DFT results

bare tungsten(110), HfCl4 adsorbed on a full inhibitor layer of (dimethylamino)dimethyl(octyl)silane (bound by SiMe2(nOct)(NMe2) → SiC11H26N* + CH3*; 1.3 per nm²), 1.48 nm² surface unit cell; transition-state theory on rev-vdW-DF2//r²SCAN+rVV10 (remark: not checked against measurements; it binds more strongly between the inhibitors; rates may be too high at low temperature; with estimated vibrations); Arrhenius activation energy of molecular desorption (250 °C) 0.36 eV; log10 of the rate constant of molecular desorption in s⁻¹ (150 °C) 12.1; log10 of the rate constant of molecular desorption in s⁻¹ (250 °C) 13.0
amorphous Si3N4 with 4.3 NH2 and 4.3 NH per nm², MoCl5 adsorbed on a full inhibitor layer of CF3COOH (bound by CF3COOH + NH2* → C2O2F3* + NH3; 3.4 per nm²), less one molecule per cell,, 1.16 nm² cell; transition-state theory on HSE06-D3(BJ)//r²SCAN+rVV10 (remark: not checked against measurements; one patch of a glass that a learned potential made; the slab has a lower form; with estimated vibrations); Arrhenius activation energy of molecular desorption (400 °C) 1.13 eV; log10 of the rate constant of molecular desorption in s⁻¹ (250 °C) 7.1; log10 of the rate constant of molecular desorption in s⁻¹ (400 °C) 9.6; log10 of the rate constant of molecular desorption in s⁻¹ (550 °C) 11.1